Calculated properties

When AuCuRhMg3Y3 (space group P-6, No. 174) is calculated with r2SCAN meta-GGA, the permittivity at 633 nm (ε1) is -8.3 and the permittivity at 633 nm (ε2) is 19.